DFT results

formula; symmetry; case; theory; remark; result
trigonal Ge2P2Te5; P-3m1, No. 164; at the lattice parameters of Ge2As2Te5; r2SCAN+rVV10; -; "mean nearest-neighbour (NN) spacing 2.869 Å; mean distance d_avg of the 6 nearest atoms from the P site 2.864 Å"
trigonal CdI6Pb2; P-31m, No. 162; -2.25% biaxial strain in (0001), no Poisson relaxation; HSE06+D3; -; "mean nearest-neighbour (NN) spacing 3.058 Å; distance from lead to the closest atom in its first coordination shell 3.207 Å; distance from lead to the furthest atom in its first coordination sphere 3.207 Å"
cubic InNbO4; F-43m, No. 216; at the lattice parameters of YNbO4; r2SCAN; -; "mean nearest-neighbour (NN) spacing 1.908 Å; mean distance d_avg of the 4 nearest atoms from the In site 2.102 Å"
ZrMo3CN3; P3m1; on the lattice of TiMo3CN3; r2SCAN; -; "mean nearest-neighbour (NN) spacing 2.142 Å; mean distance d_avg of the 6 nearest atoms from the Zr site 2.251 Å"
orthorhombic Ga2Se3; Pnma, No. 62; at the lattice parameters of Sb2Se3; r2SCAN+rVV10; -; "mean nearest-neighbour (NN) spacing 2.372 Å; avg. 1NN shell distance (Ga site) 2.522 Å"
trigonal Cl6InMgRb; P312, No. 149; at the lattice parameters of RbMgBiCl6; r2SCAN; -; "mean nearest-neighbour (NN) spacing 2.655 Å; mean distance d_avg of the 6 nearest atoms from the In site 2.562 Å"
orthorhombic BaH4Pt; Immm, No. 71; -; r2SCAN; -; "mean nearest-neighbour (NN) spacing 1.839 Å; cell parameter a 4.560 Å; lattice constant b 5.033 Å; unit-cell edge length c 7.415 Å; mean distance d_avg of the 12 nearest atoms from the Ba site 2.861 Å"
tetragonal CuMgPd2; P4/mmm, No. 123; at the lattice parameters of MgPtPd2; r2SCAN; -; "mean nearest-neighbour (NN) spacing 2.772 Å; mean distance d_avg of the 12 nearest atoms from the Cu site 2.779 Å"
AuAgF6; R-3; -; r2SCAN; doubtful: two programs disagree under PBEsol; mean nearest-neighbour (NN) spacing 1.989 Å
InGa4Al2As7; R3m; on the lattice of InGa4Al2P7; r2SCAN; -; "mean nearest-neighbour (NN) spacing 2.376 Å; mean distance d_avg of the 4 nearest atoms from the As site 2.394 Å"
K2TlTaSe4; I-42m; -3.6% biaxial strain in the (001) plane, other dimensions held; r2SCAN; -; "mean nearest-neighbour (NN) spacing 2.701 Å; distance from selenium to the closest atom in its first coordination shell 2.403 Å; distance from selenium to the furthest atom in its first coordination sphere 2.403 Å"
In4GaP2Sb3; R3m; on the lattice of In4GaAs2Sb3; r2SCAN; -; "mean nearest-neighbour (NN) spacing 2.671 Å; mean distance d_avg of the 4 nearest atoms from the P site 2.659 Å"
monoclinic FO4RuSr; C2/m, No. 12; at the lattice parameters of CaRuO4F; PBEsol; -; "mean nearest-neighbour (NN) spacing 1.871 Å; mean distance d_avg of the 6 nearest atoms from the Sr site 2.415 Å"
HfZr2C2; R-3m; on the lattice of HfTi2C2; r2SCAN; -; "mean nearest-neighbour (NN) spacing 2.205 Å; mean distance d_avg of the 3 nearest atoms from the Zr site 2.193 Å"
rhombohedral C2Nb2Zr; R-3m, No. 166; at the lattice parameters of TaNb2C2; r2SCAN; -; "mean nearest-neighbour (NN) spacing 2.182 Å; mean distance d_avg of the 6 nearest atoms from the Zr site 2.302 Å"
cubic Cu3Se4Ta; P-43m, No. 215; at the lattice parameters of Cu3AsSe4; r2SCAN; -; "mean nearest-neighbour (NN) spacing 2.402 Å; mean distance d_avg of the 4 nearest atoms from the Ta site 2.430 Å"
Al6P3As2Sb; Pmm2; on the lattice of Ga6P3As2Sb; r2SCAN; -; "mean nearest-neighbour (NN) spacing 2.421 Å; mean distance d_avg of the 4 nearest atoms from the Al site 2.442 Å"
La2AgCd3; P-6m2; on the lattice of La2AgIn3; PBEsol; -; "mean nearest-neighbour (NN) spacing 3.004 Å; avg. 1NN shell distance (Cd site) 3.189 Å"
rhombohedral MnMo2Ti3; R-3m, No. 166; at the lattice parameters of Ta2Ti3Mn; r2SCAN; -; "mean nearest-neighbour (NN) spacing 2.542 Å; mean distance d_avg of the 16 nearest atoms from the Mo site 3.056 Å"
monoclinic In2N5Sc2Y; Cm, No. 8; +4.5% biaxial strain in (001), no Poisson relaxation; r2SCAN; -; "mean nearest-neighbour (NN) spacing 2.291 Å; distance from scandium to the closest atom in its first coordination shell 2.230 Å; distance from scandium to the furthest atom in its first coordination sphere 2.471 Å"
cubic AgCr4NiS8; F-43m, No. 216; at the lattice parameters of AgCr4NiSe8; PBEsol; doubtful; "mean nearest-neighbour (NN) spacing 2.408 Å; mean distance d_avg of the 4 nearest atoms from the S site 2.452 Å"
trigonal ordered SnS1.5Te0.5; P-3m1, No. 164; +1% biaxial strain in (0001), no Poisson relaxation; r2SCAN+D3(BJ); -; "mean nearest-neighbour (NN) spacing 2.656 Å; distance from sulfur to the closest atom in its first coordination shell 2.613 Å; distance from sulfur to the furthest atom in its first coordination sphere 2.613 Å"
PbTiF6; Fm-3m; +3% uniaxial strain along [001], other dimensions held; r2SCAN; -; "mean nearest-neighbour (NN) spacing 1.950 Å; distance from fluorine to the closest atom in its first coordination shell 1.877 Å; distance from fluorine to the furthest atom in its first coordination sphere 1.883 Å"
tetragonal Ge2Ru2Y; I4/mmm, No. 139; at the lattice parameters of CaRu2Ge2; r2SCAN; -; "mean nearest-neighbour (NN) spacing 2.599 Å; mean distance d_avg of the 18 nearest atoms from the Y site 3.323 Å"